DFT results

compound, symmetry, system, observed, theory, remark, B_0 [GPa]
CrCsS2, Immm, -, -, PET-OMat-S (machine-learned potential), doubtful: it relaxed to a cell whose proportions differ from the given one's by over 8%, 18
Ga2Al2SbAs3, P3m1, -, -, MACE-MPA-0 (machine-learned potential), -, 63
A15 Fe, -, -, Fe (Im-3m): bulk modulus = 168.3 GPa (300 K), r2SCAN, -, 166
Cd3Hg2Te5, Imm2, -, -, Stillinger-Weber (force field), -, 42
Co7Ni3, C2/m, -, -, PET-OMat-S (machine-learned potential), -, 179
PbRbP, P6_3mc, -, -, PBEsol, -, 25
Mn2SnSe4, I-42m, -, -, PBEsol, -, 28
BiGaRbH, P3m1, -, -, SG4, -, 23
Ba4HgPb2, R-3m, -, -, PBEsol, -, 23
Ga2GeTe, Aem2, -, -, MACE-MPA-0 (machine-learned potential), -, 40
GaZnFe4N2, P-6m2, -, -, r2SCAN, -, 138
GaInZr4C2, R-3m, -, -, PBEsol, -, 131
SnInV6, Pm-3, -, -, SevenNet-l3i5 (machine-learned potential), -, 156
SnFeLaBaO6, Pc, cell parameters taken from SrLaFeSnO6, -, r2SCAN, -, 188
Sc2O3, P6_3/mmc, -, Sc2O3 (Ia-3): bulk modulus = 154 GPa, MACE-MPA-0+D3(BJ) (machine-learned potential), -, 167
SrCuGa, P63/mmc, -, -, PBEsol, -, 49
NbCrMo2N4, P-3m1, -, -, MACE-MPA-0 (machine-learned potential), -, 385
AlCr2ScO6, R3, -, -, rigid-ion Morse (force field), -, 240
Fe2CoSi, Fm-3m, -, -, r2SCAN, doubtful, 179
Cu8Au, I4/mmm, -, -, GFN1-xTB (tight binding), -, 80
TaRbBr6, R-3m, -, -, PET-MAD-S 1.6 (machine-learned potential), -, 12
Bi2S2Se, R-3m, -, -, rev-vdW-DF2, -, 35
Ga2Te3, Imm2, -, -, r2SCAN, -, 26
Cd4HgZnSe6, P3m1, -, -, r2SCAN, -, 53